NaCuNb2S4 (space group R-3m, #166); DFT (r2SCAN); formation energy from the elements: -1.18 eV atom⁻¹
Cs2Lu4Rh11 (space group P-3m1, #164); DFT (PBE); net magnetic moment μ: 0.00 μ_B/atom
dimerized surface with H–Si–CH2–Si–F units; Quantum ESPRESSO (PBE, equivalent core); Si 2p chemical shift for the right-hand atom: 1.44 eV
Li2Ce4N4S3 (space group I4/mmm), (103) surface; r2SCAN+rVV10; surface formation energy: 1.13 J m-2
RbSi3P3 (space group Cmc21, #36); r2SCAN+rVV10; net magnetic moment μ: 0.00 μ_B/atom
KCuNb2O6 (space group C2/m, #12); DFT (r2SCAN); V/N: 15.0 A^3/atom
CoSn17Se35F (space group Cm, #8); DFT (LDA); volumetric mass density: 6.23 g cm⁻³
threefold-coordinated F in 2 nm HfO2 on 1 nm SiO2 with a +0.4 V dipole; our DFT code (r2SCAN, Freysoldt); BE: 0.000 eV; log10 V_t shift (mV): -0.934; base-10 logarithm of the gate leakage current density in A·cm⁻²: -2.36; log10 of the RTN magnitude in µV: 1.86
CaHfO3 (space group Cmcm, #63); DFT (r2SCAN); volumetric mass density: 7.12 g cm⁻³; E_compound − E_competing phases: 65 meV atom⁻¹; energy of cohesion: 6.98 eV atom⁻¹
ZnBeO2 (space group Pmc21, #26); r2SCAN+rVV10; formation energy from the elements: -2.29 eV atom⁻¹
IrPTe (space group Pbca, #61); HSE06+D3; net magnetic moment μ: 0.00 μ_B/atom
KBi2CuTe4 (space group P2/m), element: Cu, temperature: 600, vacancies: 0; PET-MAD, by classical dynamics; log10 of the Cu tracer diffusivity (or its upper bound) at 600 K in the defect-free crystal from universal MLIP molecular dynamics: -5.36 cm²/s; base-10 logarithm of the copper ionic conductivity (or its upper limit) in the pristine crystal at 600 K from molecular dynamics with a universal interatomic potential: -1.40 S/cm; Cu diffusion activation energy E_a (defect-free crystal, universal MLIP MD): 0.28 eV
La2SbI2 (space group P-3m1, #164); vdW-DF3-opt2; formation energy from the elements: -1.43 eV atom⁻¹
KTaN2 (space group I-42d, #122); r2SCAN+rVV10; V/N: 18.1 A^3/atom
cubic Cs2AgSbBr6; r2SCAN+rVV10; V/N: 34.5 A^3/atom
Ru6SiP2 (space group P-62m); DFT (r2SCAN); volumetric mass density: 9.69 g cm⁻³; energy of cohesion: 5.87 eV atom⁻¹; N(E_F): 0.641 per eV per atom
LiMgInF6 (space group P321); r2SCAN+rVV10; volumetric mass density: 4.22 g cm⁻³; E_compound − E_competing phases: 31 meV atom⁻¹; energy of cohesion: 4.52 eV atom⁻¹
GeSi6C7 (space group Cmc21, #36); hybrid DFT (HSE06); calculated VBM–CBM gap: 3.02 eV
NaY2Ru (space group Fm-3m, #225); r2SCAN+rVV10; V/N: 22.4 A^3/atom
Tl2CuAlS3 (space group Cm, #8), (20-3) facet; r2SCAN+rVV10; semilocal ionization energy: 4.37 eV; electron affinity (semilocal DFT): 3.77 eV
KZnScTe3 (space group Cmcm, #63); DFT (r2SCAN); net magnetic moment μ: 0.00 μ_B/atom
Rb2PtF6 (space group P-3m1); DD-r2SCANH with spin-orbit coupling; DD-r²SCANH direct–fundamental gap difference E_g,dir − E_g: 0.00 eV
Zr3Ru2CuSn3 (space group P-62m, #189); DFT (r2SCAN); volumetric mass density: 8.83 g cm⁻³; E_compound − E_competing phases: 84 meV atom⁻¹; energy of cohesion: 5.28 eV atom⁻¹; N(E_F): 0.50 per eV per atom
Ag2ZnTiO4 (space group C2/m, #12), (111) facet; r2SCAN+rVV10; semilocal ionization energy: 5.58 eV; electron affinity (semilocal DFT): 4.24 eV
Ba3RhO (space group Pnma, #62); r2SCAN+rVV10; V/N: 27.8 A^3/atom
Mn4Fe5Ga2Ge3 (space group Cmmm, #65); DFT (r2SCAN); formation energy from the elements: -0.11 eV atom⁻¹
PaRh3Be (space group Pm-3m), (110) surface; DFT (r2SCAN); work function φ: 3.66 eV
TiV2Ru5Ge2 (space group R-3m); DFT (r2SCAN); net magnetic moment μ: 0.00 μ_B/atom
ThTe (space group P-6m2), (10-10) surface; r2SCAN+rVV10; surface formation energy: 1.06 J m-2
Hg2Ta2O7 pyrochlore, Ti-on-Ta substitution; r2SCAN, against HSE06's band edges; position of the defect's donor level below E_CBM: 1.05 eV; acceptor level above the VBM: 1.04 eV; ionization energy of the deepest defect level, measured from the nearer band edge: 1.04 eV
Cs3Sc2Br9 (space group P63/mmc); hybrid DFT (HSE06); calculated VBM–CBM gap: 4.16 eV
Cu5In2Al3O10 (space group P-1); DFT (r2SCAN); formation energy from the elements: -1.85 eV atom⁻¹